Computed values

hexagonal MoSi2P2Te2 in P-6m2 | r2SCAN+rVV10 | mean atomic volume: 22.7 Å3/atom
hexagonal TmAgSn in P6_3mc | r2SCAN meta-GGA | mean atomic volume: 23.0 Å3/atom
rhombohedral CaCN2 (calcium cyanamide) in R-3m | r2SCAN meta-GGA | calculated minimum direct band gap: 4.84 eV
cubic Cs2PtH6 in Fm-3m | r2SCAN+rVV10 | enthalpy of formation: -0.47 eV per atom
zinc-blende gallium nitride, temperature: 300, bands: hse06, carriers: electrons, doping: 19 | strained cells' stresses (r2SCAN) | longitudinal elastic stiffness given to AMSET: 347 GPa
tetragonal LiSrHF2 in P4/mmm | r2SCAN meta-GGA | magnetic moment: 0.00 Bohr magnetons per atom
hexagonal NaSnAs in P6_3mc | PBEsol, fully quasi-harmonic | fully quasi-harmonic average linear thermal expansivity at 300 K using the PBEsol functional: 21.3 10⁻⁶/K
NaCl-type scandium monoxide | r2SCAN meta-GGA | ρ_calc: 4.61 g/cm3 | cohesive energy of the solid: 6.55 eV per atom | N(EF): 0.453 per eV per atom
trigonal Ti4In2CN in P-3m1 | phonons alone in r2SCAN, at 300 K | mean free path of conduction electrons at 300 K with the r2SCAN meta-GGA: 10.9 nm
tetragonal barium cyanamide | HSE06, of the electrons alone, at long wavelengths | birefringence Δn: 0.195 | refraction index: 1.896
CaSn3 in Pm-3m | r2SCAN meta-GGA | ρ_calc: 6.17 g/cm3 | E_compound − E_competing phases: 52 meV per atom | cohesive energy of the solid: 3.30 eV per atom | N(EF): 0.22 per eV per atom; vs experimental value: density 6.01 g/cm³ (273 K)
tetragonal Ca2BN2 in I4/mmm | r2SCAN meta-GGA | magnetic moment: 0.15 Bohr magnetons per atom